Calculated properties

According to r2SCAN, Fe2 Ge1 Mn1 (P4/mmm) has a D_calc of 8.10 g/cm³, a cohesive energy per atom of 4.20 eV per atom and a density of states at the Fermi level of 0.394 per eV per atom. At the r2SCAN level, Al1 Ge1 Ni1 (F-43m) shows a bulk modulus of 137 GPa. According to r2SCAN+rVV10, F4 Ge1 Sn1 (Aem2) has a D_calc of 4.60 g/cm³, an energy relative to competing phases of 31 meV/atom and a cohesive energy per atom of 4.18 eV per atom. At the r2SCAN level, CaCu5-type lanthanum pentanickel shows a largest local moment of 0.49 μ_B, a saturation magnetization of 0.25 T, a Fermi-level spin polarization magnitude of 56 % and a ferromagnetic stabilization energy relative to the lowest competing magnetic order of 25 meV per magnetic atom.